crystal, symmetry, functional, remark, E_f [eV/atom]
trigonal NbMo2N3, #164, DFT (LDA), -, -1.3
trigonal Ta4Pb4C5Ge3, #156, DFT (LDA), doubtful: it includes the strain energy of another functional's geometry, 0.9